Computed values

## CaMg2MnSe4 in Fmmm
HSE06 results
calculated maximum gap around the Fermi energy: 2.212 eV
calculated E_LUMO − E_HOMO: 2.212 eV
largest on-site spin moment: 4.567 μ_B

## Cd6Se5Te in Pmm2
evGW@r2SCAN results
calculated maximum gap around the Fermi energy: 1.155 eV
calculated E_LUMO − E_HOMO: 1.155 eV

## TaNb2W5 in I4/mmm, Sc substituting for Ta, 1 in 4
r2SCAN-L results
average DOS within approximately ±0.4 eV of the Fermi level: 0.658 states/eV per atom

## orthorhombic La2O5Sr2 in Cmce
r2SCAN results
electron effective mass m*: 1.31 m0

## cubic GeNiRh in F-43m
PET-OMat-S (machine-learned potential) results
atomic volume: 14.7 Å3/atom

## alpha-aluminum fluoride, O_{F} center, 1 out of 24
DD-RSH-CAM results
calculated E_LUMO − E_HOMO: 9.938 eV
total magnetic moment per cell: 1 μ_B
largest on-site spin moment: 0.785 μ_B

## tetragonal BCCa2Ru2 in P4mm
HISS results
atomic volume: 20.5 Å3/atom

## NpPt in Cmcm, (010) surface, 10.3 Å film
rMS-RPBEl results
magnetization M: 2.02 μ_B/atom